Calculated properties

Within RPBE//rev-vdW-DF2, SiHCl3* → SiHCl2* + Cl* on NiSi2(111), Si-terminated, 5.2 CH2CHCH2 nm⁻² precoverage (slab cell with a surface area of 1.15 nm²) (remark: the surface itself rearranges; the layer has a lower arrangement that the search missed; the search may have missed a lower arrangement of the layer; the barrier may be too low, as DFT didn't follow the whole path) is found to have a reverse activation barrier from the separately adsorbed products of 1.45 eV.

Within RPBE//rev-vdW-DF2, the reaction OH* → H* + O* on Ni/Si-terminated NiSi(111) precovered with 13.0 O per nm² (1.16 nm² cell) (remark: the surface itself rearranges; the layer rearranges into a lower form than its reference; an adsorbed state may be short-lived; the layer has a lower arrangement that the search missed; may include a further rebuilding of the surface) is found to have a reverse activation barrier from the separately adsorbed products of 0.99 eV.

Within r2SCAN+rVV10//rev-vdW-DF2, the breakup of surface-bound HCOOH into adsorbed HCO and OH fragments on the (110) face of molybdenum already carrying 7.1 CO per square nanometer (slab cell with a surface area of 1.12 nm²) (remark: the same calculation in rev-vdW-DF2 missed its lab check on clean surfaces' barriers; the layer rearranges into a higher form than its reference, and a lower one may exist) is found to have a reverse activation barrier from the separately adsorbed products of 2.13 eV.

Within RPBE//rev-vdW-DF2, Al(CH3)3* → Al(CH3)2* + CH3* on Al/Rh-terminated RhAl(110) with 15.8 Rh/nm² preadsorbed (slab cell with a surface area of 1.01 nm²) (remark: an adsorbed state may be short-lived; only an estimate, as no saddle converged; further bonds break past the saddle) is found to have a reverse activation barrier from the separately adsorbed products of 0.02 eV.